Calculated properties

compound, space group, system, method, remark, result
cubic V2NbO7, Pa-3, "(100)-oriented surface, terminated by O over V", DFT (r2SCAN), -, isotropic part of the surface stress tensor (positive for tension) 0.7 N/m
hcp Gd, P63/mmc, "(10-10) surface, ending in Gd over Gd", DFT (r2SCAN), -, isotropic part of the surface stress tensor (positive for tension) 0.3 N/m
Ca1.5Sr0.5SiO4, P21/c, random mixed crystal, DFT (r2SCAN), -, E_f -3.3 eV/atom
Y3Co, Pnma, "(001) surface, ending in Co over Y", DFT (r2SCAN), -, local moment on the cobalt atoms nearest the surface 0.14 μB
trigonal Cu2ScLaSi2, P-3m1, "(10-10)-oriented surface, terminated by CuSi over LaSc", DFT (r2SCAN), -, E_surf 1.8 J m-2
orthorhombic Y2Se3, Fddd, "N_Se center, Wyck. 32h, x/a = 0.12, y/b = 0.37, z/c = 0.21", r2SCAN+rVV10 with HSE06 band edges, further charges may be stable, (0/−) level relative to the valence band maximum 0.05 eV; (0/−) level's depth below the conduction band minimum 2.03 eV
YAu0.767Mg0.233, Pm-3m, random mixed crystal, DFT (r2SCAN), -, enthalpy of mixing -7.7 meV/atom; Ω (regular solution model) -0.086 eV per shared site; crystal density 8.55 g cm⁻³; departure of the cell volume from Vegard's law (positive if larger) -1.0 %
Nb0.25Zr0.75O2, P21/c, random mixed crystal, hybrid DFT (HSE06), -, calculated Eg 1.5 eV
cubic PdBiSe, P213, "(110)-oriented surface, terminated by Se over Pd", DFT (r2SCAN), -, vacuum work function 5.0 eV
SnO2, -, "N_i diffusion, rutile, +1 charge state, unpaired electrons: 2", DFT (r2SCAN), "If the spin changes on the way, to 0 unpaired electrons, the barrier in r2SCAN could be as low as 1.06 eV; If the spin changes on the way, to 0 unpaired electrons, the barrier in HSE06 could be as low as 1.03 eV; this method missed its lab check", ΔEm ([1 -1 0] direction) 1.34 eV
BaDyCuTe3, Cmcm, "(011) surface, ending in Cu over Te", r2SCAN+rVV10, 4f levels left out, ESS − EV (filled surface states) 0.21 eV; isotropic part of the surface stress tensor (positive for tension) 0.8 N/m
triclinic SrCo2As2O8, P-1, "(001)-oriented surface, terminated by Sr over 2 O", r2SCAN+U, -, Δz of surface Sr (positive away from the slab center) -0.32 Å
hexagonal Ga2Ca, P63/mmc, "(0001)-oriented surface, terminated by Ca over Ga", DFT (r2SCAN), -, vacuum work function 2.5 eV
Zr5Si2.25Ir0.75, P63/mcm, random alloy, DFT (r2SCAN), -, atomic volume 19 Å3/atom
triclinic AlPSe3S, P1, "(001)-oriented surface, terminated by half a layer of P over SeS, from the bulk band edges", hybrid DFT (HSE06), -, IP 6.6 eV
orthorhombic SrSi6N8, Imm2, "(010)-oriented surface, terminated by 2 N over N, from the bulk band edges", hybrid DFT (HSE06), -, IP 6.7 eV